Calculated properties

crystal, space group, system, method, remark, result
gaseous AlMe(nBu), -, name: butyl(methyl)aluminium, binary-encounter-Bethe (BEB) theory on G0W0 levels//ωB97X-D3(BJ), not checked against measurements, 8 eV total electron ionisation (EI) cross-section 0.233 Å²; 10 eV total electron ionisation (EI) cross-section 0.753 Å²; 12 eV total electron ionisation (EI) cross-section 1.49 Å²; 15 eV total electron ionisation (EI) cross-section 3.74 Å²; 20 eV total electron ionisation (EI) cross-section 8.20 Å²; 30 eV total electron ionisation (EI) cross-section 14.2 Å²
formation of neutral [Pt(C3H2O4)(H2O)2] plus H2O and H⁺ from the [Pt(C3H3O4)(H2O)3]⁺ cation in water, -, "ligand, in any protonation state: malonate", LC-ωPBE-D3(BJ)/SMD//B3LYP-D4 with no outer waters and a literature proton hydration energy, the same calculation in ωB97M-V/SMD missed its lab check; the method's mean absolute error on like measurements is 4.1 log units; a structure keeps a stray imaginary mode, pKa value at 25 °C -4.3
free-standing (111) slab of cubic (Fm-3m) ZrO2 with 5 cation layers, -, with 2 × (O replaced by NH) on each face per 45 Å² cell, r2SCAN+rVV10, "not checked against measurements; the film left that phase as it relaxed, and what it became depends on the search", "ECN of cation layer 1 from each surface, averaged over the two sides 6.3; ECN of cation layer 2 from each surface, averaged over the two sides 7.1; ECN of cation layer 3 from each surface, averaged over the two sides 7.0"
amorphous In-Ga oxide (In:Ga = 2:1), -, "Ga atom (bonded to 4 O; 3.39 Å from the defect) at an O vacancy (charge +2; the missing O was bonded to 2 In and 2 Ga; nearest metals In at 1.8 Å, Ga at 2.1 Å, In at 2.2 Å, Ga at 2.6 Å and Ga at 3.4 Å)", DFT-r2SCAN, such values missed their lab check; a learned potential made the glass; includes a lasting rearrangement of the glass, C_Q (e²qQ/h) of ⁷¹Ga 19.8 MHz; asymmetry ηQ of the quadrupole coupling tensor 0.75
palladium impurity at the CSL Σ5 (310)[001] symmetric tilt boundary in fcc iridium, -, one solute atom per 0.94 nm², DFT-PBEsol, only its sign in r2SCAN was checked against measurements, "Rice-Wang embrittlement energy per solute atom, signed negative for embrittlers and positive for cohesion enhancers, solute at its lowest-energy site on either fracture surface -0.72 eV"
GaN, -, "Mg_{Ga}-Cd_{Ga} pair, charge 0, spin 1, about Cs symmetry, nucleus: Cd with 4 N at 2.12 to 2.21 Å, part of the defect, 2.21 Å from the atom with the most spin", PBEsol on HSE06 geometries, -, site spin magnetisation (Voronoi-cell integration) 0.073 electrons
[TaO(C6H5O3)(OH)3]- (solvent: water), -, "octahedral, singlet, ligand bound by 1 carbonyl O and 1 phenolic O; ligand, in any protonation state: maltolate", ωB97M-V/SMD//B3LYP-D4 with 12 explicit outer waters, -, total IAO charge on the outer water molecules -0.37 e
GaAs, -, "Pd_{Ga} defect, charge 0, spin 3/2, about Td symmetry, nucleus: Pd with 4 As at 2.45 to 2.46 Å, part of the defect and with the most spin", r2SCAN on HSE06 geometries, "transition-metal guests' couplings missed their lab check; the ground state is unsure; the orbital term is left out, and may be large", Pd-105 anisotropic hf coupling b (A_parallel = a_iso + 2b) 0.00 MHz
bare RuAl(110), -, "ordered monolayer of the phosphonic acid C4H11O3P (R-PO(OH)2 → RPO3* + H2, R = butyl), 3.19 molecules per nm², 2 per cell", rev-vdW-DF2, "this kind of calculation missed its lab check; r2SCAN+rVV10's magnetism here may be an artefact; such changes were mostly too negative; the molecules pull a cation off the surface, and may etch it", work-function modification Δϕ due to the coating -1.40 eV
"WSe2-on-WSe2-on-MoSe2 trilayer whose bottom, middle and top layers occupy AbA, CaC and AcA sites", -, "sites lettered from the bottom, anions in capitals, strained to a common lattice", optB86b-vdW, not checked against measurements; sensitive to the choice of valence shells, binding energy per interface between layers 25.10 meV Å⁻²
amorphous In-Zn-O with In:Zn = 1:2, -, "O atom (bonded to 2 In and 2 Zn at 1.99 to 2.18 Å), defect-free, quenched sample 6", DFT-r2SCAN, such values missed their lab check; a learned potential made the glass, electric quadrupole coupling constant C_Q of the O-17 nucleus 2.74 MHz; asymmetry ηQ of the quadrupole coupling tensor 0.43
amorphous In-Ga-O with In:Ga = 1:5, -, "O atom (bonded to 1 In and 2 Ga; 3.10 Å from the defect) at an O vacancy (charge +2; the missing O was bonded to 1 In and 2 Ga; nearest metals Ga at 1.7 Å, Ga at 2.3 Å, In at 2.5 Å, Ga at 3.0 Å and Ga at 3.2 Å)", DFT-r2SCAN, "not checked against measurements; a learned potential made the glass; without the cell's charged background, about 0.2 eV higher per unit of positive charge; with the core hole its sign may differ", initial-state ΔBE(O 1s) vs. the O mean in the defect-free film -0.55 eV; initial-state ΔBE(O 1s) vs. the same atom without the defect -0.17 eV
zinc-blende SiGe, "F-43m, #216", "Pd_{Si} defect, an ordered alloy, charge +1, spin 1/2, about C3v symmetry, nucleus: Pd with 4 Ge at 2.43 to 2.45 Å, part of the defect, 2.43 Å from the atom with the most spin", DD-PBE0 on HSE06 geometries, "transition-metal guests' couplings missed their lab check; sensitive to the k-mesh; rough, as it's sensitive to the k-mesh; the orbital term is left out, and may be large", ¹⁰⁵Pd isotropic hyperfine parameter a 1.09 MHz; Pd-105 anisotropic hf coupling b (A_parallel = a_iso + 2b) -19.5 MHz
Zn2SiO4 (amorphous), -, "reaction Zn-O + HCl → Zn-Cl + H-O of one molecule with one Zn-O bond, at one 2.04 Å bond picked for a low transition state, with the attacked Zn bonded to 5 O, and the leaving O to 1 Si and 2 Zn at angles of 104° and 125° to the bond", r2SCAN+rVV10, this method missed its lab check on reaction energies; a learned potential made the glass; other bonds change too; the search is unsure in glasses with a metal; the molecule falls apart with no barrier; includes a settling of the glass itself, "ΔG of reaction at 25 °C, 1 bar per gas -1.17 eV; ΔG of reaction at 400 °C, 1 bar per gas -0.60 eV; ΔG of reaction at 900 °C, 1 bar per gas 0.14 eV"
monoclinic HfO2, "P21/c, #14", "Se_{O} defect, threefold O site, neutral, Se relaxed off the site, averaged over directions", HSE06 (partly with r2SCAN force constants) + T-matrix and Boltzmann transport, the same calculation in r2SCAN missed its lab check; the host's anharmonic force constants fit less well than usual, "300 K lattice thermal conductivity at a defect density of 1E17 cm-3 13.1 W/(m K); lattice thermal conductivity at 300 K for a defect concentration of 1 × 10¹⁸ cm⁻³ 13.0 W/(m K); lattice thermal conductivity at 300 K for a defect concentration of 1 × 10¹⁹ cm⁻³ 12.7 W/(m K); kph (300 K, defect conc. 1e20 cm⁻³) 10.4 W/(m K); 300 K lattice thermal conductivity at a defect density of 1E21 cm-3 5.50 W/(m K)"
Mo atom inserted into amorphous La2Si2O7, -, "charge +1, Fermi level at mid-gap, mean over cells' lowest sites", DD-PBE0 on r2SCAN geometries, not checked against measurements; a learned potential made the glass, solution energy with a gas-phase Mo atom as reference -2.63 eV
"HfS2, P-3m1 phase, with 2.08% of S replaced by Br (6.2 × 10^20 cm^-3)", -, "bulk layered crystal, periodic array of neutral dopants, at the undoped r2SCAN+rVV10 lattice, no spin-orbit coupling", LAK on r2SCAN+rVV10 geometries, the same calculation in HSE06 missed its lab check, "computed ΔEg (undoped host, same electron density, jellium background) 0.013 eV; m*_opt (undoped host + jellium, same electron concentration) 0.730 m_0; intraband plasma frequency of the pure host at equal electron doping with a homogeneous neutralizing background 1.08 eV"
"ZnO(10-10) (wurtzite, clean surface)", -, "C atom (in C5H7O2; bonded to H and 2 C) of reacted acetylacetone (enol) (split into C5H7O2 (on Zn) and H (on O)), coverage 0.75 per nm²", PBEsol ΔSCF on r2SCAN+rVV10 geometries, other products may be lower, "C 1s binding energy (referenced to the vacuum level of the adsorbate-free surface, calibrated to one measured line) 289.44 eV"
a single W adatom on Cu(111) with Sn in a quarter of its top layer, -, -, r2SCAN+rVV10 in VASP, "not checked against measurements; the adatom is metastable, as it's lower once it enters or rearranges the surface; functionals disagree on its spin; the added element's arrangement is assumed", lowest-barrier direction's hop activation energy 0.504 eV
single Hf adatom at a triangular-microfacet step edge (B step) on the (0001) face of Ti, -, -, transition-state theory on PBEsol, "the same calculation in r2SCAN+rVV10 missed its lab check on barriers; the adatom is metastable, as it's lower once it enters or rearranges the surface; the prefactor is assumed, and may be tenfold off; only a scale, as the barrier is under 3 kT", terrace diffusion hop rate per path at 25 °C 1.1e+12 s⁻¹; terrace diffusion hop rate per path at 100 °C 1.2e+12 s⁻¹; terrace diffusion hop rate per path at 250 °C 1.3e+12 s⁻¹; terrace diffusion hop rate per path at 400 °C 1.3e+12 s⁻¹
"reaction Si(OH)3-SiH2F + H2O (Si-Si cleavage, aqueous, Si cluster model)", -, "3 further explicit waters, in pure water, associative path", DLPNO-CCSD(T)/CBS//B3LYP-D4 plus ωB97M-V/SMD solvation, this method missed its lab check; the change with temperature is unreliable, decadic logarithm of the Eyring–Polanyi rate per bond in s⁻¹ at 80 °C in neat water -5.6; decadic logarithm of the Eyring–Polanyi rate per bond in s⁻¹ at 160 °C in neat water -4.0
"hydroxylated bixbyite In2O3(111), with 3.4 bridging OH per nm²", -, "reaction OH* + phenol → OPh* + H2O (surface group's replacement), 1.78 nm² cell", HSE06-D3(BJ)//r2SCAN+rVV10, not checked against measurements; no saddle was found; the barrier from the intact adsorbed state is unknown; the product isn't quite the equation's, overall kinetic barrier for reaction and desorption (largest cumulative climb between any state and a later one) 1.20 eV
hydroxylated (0001) slab of hexagonal La2O3 (OH coverage: 10.0 nm⁻²), -, "N atom (in C12H29N3Ta; bonded to C and Ta; accepting an H bond from O) of the adsorbed product of the step O-H* + Ta(NtBu)(NEt2)3 → O-Ta(NtBu)(NEt2)2* + HNEt2, coverage 0.83 per nm²", r2SCAN on r2SCAN+rVV10 geometries, "one of several forms of this termination; the surface is metastable, as it has a lower form; the product may have lower forms; a little less sure, as it converged slowly", "QTAIM charge of N in the presence of the core hole, including the hole's charge -1.19 e; adsorbate Bader electron gain in the core-hole state (overstates charge transfer) 0.22"
organosilicate glass (SiCOH) with CH3/Si = 1 (Si22C22O33H66 model), -, "reaction Si-CH3 + H2S → Si-SH + CH4 of one molecule with one Si-CH3 bond, at one 1.85 Å bond picked as typical, with the attacked Si bonded to 3 O and 1 C, and the leaving C to 3 H and 1 Si at angles of 110°, 111° and 112° to the bond", rev-vdW-DF2 on r2SCAN+rVV10 geometries, the same calculation in r2SCAN+rVV10 missed its lab check on reaction energies; the glass is a bond-switching model, "E_products − E_reactants (free molecule and empty glass as reactants, byproduct removed to the gas phase) -0.69 eV"